Calculated properties

* ScAlCO (space group P63mc), -0.8% uniaxial strain parallel to [1-100]: DD-RSH-CAM calculated band gap Eg 2.4 eV
* YSc3O8 (space group Cm): r2SCAN calculated band gap Eg 4.0 eV